Simulation summary

Q: What does r2SCAN+rVV10 give for KBH4 (space group P3m1, No. 156)?
A: The density is 1.30 g/cm^3, the decomposition energy ΔEd (compound minus competing phases) is 27 meV atom⁻¹ and the E_coh per atom is 3.20 eV per atom.
In the lab, KBH4 (Fm-3m) shows a density of 1.18 g/cm³.

Task: estimate the r2SCAN, of the electrons alone, at long wavelengths result for spinel CdLu2S4.
Answer: n_max − n_min 0.000 and optical index n 2.386

Q: What does r2SCAN+rVV10 give for Ir2Te2ICl (space group Pmm2, No. 25)?
A: The ΔHf is -0.33 eV per atom.

Q: What does HSE06 give for ordered Mg0.5Zn0.5O (space group Pmc2_1, No. 26)?
A: The ΔHf is -2.13 eV per atom.

Task: estimate the r2SCAN result for Th2CN (space group P4/mmm, No. 123).
Answer: volume per atom 18.4 Å³ per atom

Task: estimate the r2SCAN result for IrPtO4 (space group Cmmm, No. 65) (remark: the magnetic order is undecided).
Answer: total magnetic moment per atom 0.00 μB per atom

Task: estimate the r2SCAN result for RuCoPaLa4 (space group Cc, No. 9).
Answer: total magnetic moment per atom 0.00 μB per atom

Task: estimate the r2SCAN+rVV10 result for CrTe2I (space group Cmcm, No. 63).
Answer: volume per atom 31.7 Å³ per atom